Calculated properties

rev-vdW-DF2 gives C<sub>2</sub>H<sub>5</sub> adsorbed on the (110) face of molybdenum already covered with 2.3 cyclopentadienyl ligands per square nanometer (1.75 nm² of surface per periodic cell) a nearest-neighbour C_ads–Mo_surf distance of 2.26 Å, a nearest-neighbour H_ads–Mo_surf distance of 2.08 Å, a longest intra-adsorbate C-H bond length of 1.16 Å and a C–C bond distance in the adsorbate of 1.52 Å.